Calculated properties

At the PBE level, SnSi5 (Amm2) shows a lowest optical phonon frequency at Γ (imaginary shown as negative) of 38.34 cm^-1. According to PBE+U, K2Ti3VO9 (C2/m) has a net magnetic moment μ of 0.07 μB per atom. According to r2SCAN, ThIr2Si2 (P4/nmm) (under biaxial strain of -1.5% in the (001) plane) has an average in-plane stress (tensile positive) of -4.684 GPa. According to PET-OMat-S (machine-learned potential), Na4Zn2CS2 (P4/mmm) (remark: without LO-TO splitting) has a highest Γ-point phonon frequency of 334 cm^-1.